First-principles data

HSE06 hybrid DFT predicts that Ge on the Al site (Ge_Al) (site 2 of 3) in Al6CuRu7 (P4/mmm, #123) (x_Ge = 16.7%) has a density of states within about 0.4 eV of the Fermi energy of 0.600 states/eV per atom.

HSE06 hybrid DFT predicts that a neutral vacancy on the Ga sublattice (V_Ga) in Ga2Pt9Y (P4/mmm, #123) (24-atom supercell) has a density of states within about 0.4 eV of the Fermi energy of 0.548 states/eV per atom.

OFR2 gives In substituting for Ge (9-fold site) in BaPd6Ge4 (P-6m2) (1 in 12) a density of states within about 0.4 eV of the Fermi energy of 0.418 states/eV per atom.

r2SCAN meta-GGA gives a neutral vacancy on the N sublattice (V_N) in WTa2N3 (P3, #143) (36-atom supercell) a density of states within about 0.4 eV of the Fermi energy of 0.320 states/eV per atom.

optB88-vdW predicts that a neutral Sr vacancy (site 2 of 2) in Sr3TiAl2O9 (P-3m1) (45-atom cell) has a density of states within about 0.4 eV of the Fermi energy of 0.689 states/eV per atom.

MGGAC gives Al3Ga4MgBa2 (C222, #21) a density of states within about 0.4 eV of the Fermi energy of 0.273 states/eV per atom.

r2SCAN+SOC predicts that Ga on the Pd site (Ga_Pd) in CsCl-type AlPd (x_Ga = 12.5%) has a density of states within about 0.4 eV of the Fermi energy of 0.257 states/eV per atom.

HSE06 hybrid DFT predicts that L11 CuPt (R-3m, #166) has a density of states within about 0.4 eV of the Fermi energy of 0.342 states/eV per atom.